Task: estimate the DFT (r2SCAN) result for N3 Sc2 Y1 [No. 164] (uniaxial [1-100] strain of +1.6%).
Answer: cell volume per atom 12.6 Å³/atom

Q: What does r2SCAN+D3(BJ)+SOC give for CsOs2O6 [Fd-3m] (at 6 GPa)?
A: The calculated band gap E_g is 0.00 eV.
Measurements on CsOs2O6 (β-pyrochlore, Fd-3m) at ambient pressure find a band gap of 0 eV (a metal, no gap).